Computed values

Crystal, Functional, Result
oxygen adlayer on an Ag(111) slab strained by +2%, PET-MAD (a learned potential), O adsorption energy at 1/4 ML -1.54 eV; O adsorption energy from 1/4 to 1/2 ML -0.352 eV; O adsorption energy from 1/2 to 1 ML 0.987 eV; upright O vibration at 1/4 ML 344 cm⁻¹
O-covered Ru(0001), BEEF-vdW (Quantum ESPRESSO), O adsorption energy at 1/4 ML -2.74 eV; O adsorption energy from 1/4 to 1/2 ML -2.16 eV; O adsorption energy from 1/2 to 1 ML -1.59 eV; change in work function at 1/4 ML 0.36 eV; upright O vibration at 1/4 ML 472 cm⁻¹
oxygen chemisorbed on a one-atom-thick lithium overlayer on the (111) face of platinum, PET-MAD (a learned potential), O adsorption energy at 1/4 ML -4.17 eV; O adsorption energy from 1/4 to 1/2 ML -3.03 eV; O adsorption energy from 1/2 to 1 ML -2.31 eV; upright O vibration at 1/4 ML 340 cm⁻¹
O on the Au(111)-supported Pt monolayer with an interlayer of Ag, BEEF-vdW (VASP), O adsorption energy at 1/4 ML -1.45 eV; O adsorption energy from 1/4 to 1/2 ML -0.745 eV; O adsorption energy from 1/2 to 1 ML 0.644 eV; upright O vibration at 1/4 ML 360 cm⁻¹